DFT results

crystal & case & functional & remark & NQCC C_Q for ¹⁷O [MHz] \\
\hline
low-density amorphous InGaZnO4 (4.75 g/cm³) & O atom (bonded to 1 In and 2 Zn at 1.86 to 2.05 Å), defect-free, quenched sample 1 & HSE06 on r2SCAN geometries & such values missed their lab check; a learned potential made the glass & 4.43 \\